First-principles data

Heusler InCo2Fe (Fm-3m) by HSE06 hybrid DFT (remark: without LO-TO splitting) -> highest-frequency Γ mode without LO–TO splitting 227 cm^-1
ordered In0.25Ga0.75P0.5Sb0.5 (R3m) by DFT (PBEsol) -> bulk modulus B0 59 GPa
Sr6As3ICl2 (C2/m) by DFT (PBEsol) -> longitudinal sound velocity vl (polycrystalline) 3.612 km/s, polycrystalline transverse sound velocity 2.084 km/s, θD from the mean sound velocity 217.4 K
GePb2SiC3Sn (P1) by DFT (PBEsol) -> highest Gamma-point phonon wavenumber of the calculated cell 718.6 cm^-1, mixing enthalpy with respect to Cm GeSi3C3Sn and Cm GePb3C3Sn -7.456 meV/atom